Compound  System  Theory  Remark  I_IR per cell (E ⊥ surface) [km/mol]
α-cristobalite SiO2(101) with 4.9 single silanols per nm²  band of the Hf-N stretch of N bonded to two C and Hf (mixed with the skeletal bend at N bonded to two C and Hf; symmetric N-C stretch of CH3 bonded to N; one mode per cell) at the reacting site before the step O-Hf(C5H5)(NMe2)(OH)* + H2O → O-Hf(C5H5)(OH)2* + HNMe2 (earlier: HfCp(NMe2)3 binds at O-H and loses NMe2 as HNMe2, then H2O replaces the grafted group's NMe2 with OH, releasing HNMe2), 1.6 nm² cell  rev-vdW-DF2  not checked against measurements  3.1